Calculated properties

double perovskite Sc2MnNiO6, (010) face, 10.7 Å film; PBEsol+U (remark: not the ground state); total magnetic moment per atom 0.5 μB per atom
Mn3Fe2Co2 (space group R3m, #160), (11-20) face, 4.8 Å film; DFT-r2SCAN; total magnetic moment per atom 2.8 μB per atom